An O-on-N substitution (site 1 of 2) in Hf₂ZrN₂ [#160] (1 in 14) was studied in hybrid DFT (HSE06), where its substitution energy E_sub equals -1.41 eV.
As substituting for Sn in Mg6GaSn [P4/mmm] (1 in 8) was studied in DFT (r2SCAN), where its substitution energy E_sub equals -0.32 eV.